Task: estimate the r²SCAN+rVV10//rev-vdW-DF2 result for the surface reaction CH₂C(C)CC(CH)CH₂_ads → CH₂C(C)CC(CH)CH_ads + H_ads on single-crystal Ru(101̄5) (remark: not checked against measurements).
Answer: reaction energy (each species adsorbed separately) 0.49 eV